* amorphous SiO2 with 4.1 OH/nm², MoO2Cl2 adsorbed on a full inhibitor layer of (dimethylamino)dimethyl(3,3,3-trifluoropropyl)silane (bound by SiMe2(C2H4CF3)(NMe2) + H* → SiC5H10F3* + C2H7N; 2.1 per nm²), cell footprint 1.45 nm²: transition-state theory on r2SCAN+rVV10 (remark: not checked against measurements; one patch of a glass that a learned potential made; the slab has a lower form; with estimated vibrations) log10[k_des,mol (s⁻¹)] at 250 °C 12.5
* amorphous MoO3 with an OH density of 4.1 nm⁻², as a model of native Mo oxide, tricarbonyl(trimethylenemethane)ruthenium adsorbed on a full inhibitor layer of butylphosphonic acid (bound by BuPO3H2 + OH* → PC4H10O3* + H2O; 3.4 per nm²), cell footprint 1.46 nm²: transition-state theory on HSE06-D3(BJ)//r2SCAN+rVV10 (remark: not checked against measurements; one patch of a glass that a learned potential made; with estimated vibrations) log10[k_des,mol (s⁻¹)] at 150 °C 12.7
* clean Cu(111) surface, bis(cyclopentadienyl)dimethylhafnium adsorbed on a full inhibitor layer of acetic acid (bound by AcOH → C2H3O2* + ½ H2; 6.7 per nm²), less one molecule per cell,, cell footprint 1.48 nm²: transition-state theory on r2SCAN+rVV10 (remark: not checked against measurements; with estimated vibrations) log10[k_des,mol (s⁻¹)] at 150 °C 12.1
* clean W(110) surface, tris(tert-butoxy)(hydroxy)silane adsorbed on a full inhibitor layer of butanethiol (bound by BuSH → C4H9S* + ½ H2; 6.1 per nm²), cell footprint 1.48 nm²: transition-state theory on optB88-vdW//r2SCAN+rVV10 (remark: not checked against measurements; with estimated vibrations) log10[k_des,mol (s⁻¹)] at 150 °C 10.5, log10[k_des,mol (s⁻¹)] at 250 °C 12.3
* hydroxyl-covered (-111) face of monoclinic-phase HfO2 with 2.3 singly coordinated and 2.3 bridging OH species per nm², tetrakis(dimethylamido)hafnium adsorbed on a full inhibitor layer of (dimethylamino)trimethylsilane (bound by SiMe3(NMe2) + H* → SiC3H9* + C2H7N; 3.1 per nm²), cell footprint 1.31 nm²: transition-state theory on r2SCAN+rVV10 (remark: not checked against measurements; with estimated vibrations) log10[k_des,mol (s⁻¹)] at 150 °C 12.5
* bare Ru(0001), dicobalt hexacarbonyl tert-butylacetylene adsorbed on a full inhibitor layer of (dimethylamino)trimethylsilane (bound by SiMe3(NMe2) → SiC5H14N* + ½ H2; 1.9 per nm²), 1.57 nm² cell: transition-state theory on r2SCAN+rVV10 (remark: not checked against measurements; it binds more strongly between the inhibitors; with estimated vibrations) log10[k_des,mol (s⁻¹)] at 150 °C 12.2
* (0001) face of beta-Si3N4 carrying 6.0 silicon-hydrogen bonds and 6.0 NH groups per square nanometre, tetrakis(dimethylamido)hafnium adsorbed, cell footprint 1.50 nm²: transition-state theory on r2SCAN+rVV10 (remark: not checked against measurements) log10[k_des,mol (s⁻¹)] at 150 °C 12.2
* Si(100)(2×1) saturated with one OH/H pair per dimer (all OH on one side of the row), tricarbonyl(trimethylenemethane)ruthenium adsorbed, cell footprint 1.18 nm²: transition-state theory on rev-vdW-DF2//r2SCAN+rVV10 (remark: not checked against measurements) log10[k_des,mol (s⁻¹)] at 150 °C 12.6
* clean (100) surface of TiN, tricarbonyl(trimethylenemethane)ruthenium adsorbed on a full inhibitor layer of (dimethylamino)dimethyl(octyl)silane (bound by SiMe2(nOct)(NMe2) → SiC12H28N* + ½ H2; 1.1 per nm²), cell footprint 1.78 nm²: transition-state theory on r2SCAN+rVV10 (remark: not checked against measurements; with estimated vibrations) log10[k_des,mol (s⁻¹)] at 150 °C 12.0
* H-capped germanium (100)-(2×1) surface, one H on each atom of the dimers, aniline adsorbed, cell footprint 1.28 nm²: transition-state theory on r2SCAN+rVV10 (remark: not checked against measurements) log10[k_des,mol (s⁻¹)] at 150 °C 12.7
* amorphous Ta2O5 with 4.7 OH per nm², H2 adsorbed on a full inhibitor layer of ethanol (bound by EtOH + OH* → C2H5O* + H2O; 4.7 per nm²), 1.27 nm² cell: transition-state theory on rev-vdW-DF2//r2SCAN+rVV10 (remark: r2SCAN+rVV10 missed its lab check on layers' densities and losses; one patch of a glass that a learned potential made; the slab has a lower form) log10[k_des,mol (s⁻¹)] at 150 °C 12.9, log10[k_des,mol (s⁻¹)] at 250 °C 12.9, log10[k_des,mol (s⁻¹)] at 350 °C 12.8, log10[k_des,mol (s⁻¹)] at 450 °C 12.8
* bare Mo(110), MoO2Cl2 adsorbed on a full inhibitor layer of hexanethiol (bound by HexSH → C6H13S* + ½ H2; 5.9 per nm²), 1.54 nm² cell: transition-state theory on rev-vdW-DF2//r2SCAN+rVV10 (remark: not checked against measurements; it binds more strongly between the inhibitors; with estimated vibrations) log10[k_des,mol (s⁻¹)] at 250 °C 12.3
* amorphous TiO2 with 4.1 OH per nm², carrying the product of O-H* + RuCp2 → O-Ru(C5H5)* + CpH, H2 adsorbed, 1.46 nm² cell: transition-state theory on rev-vdW-DF2//r2SCAN+rVV10 (remark: not checked against measurements; includes a rearrangement of the surface; one patch of a glass that a learned potential made) log10[k_des,mol (s⁻¹)] at 150 °C 12.6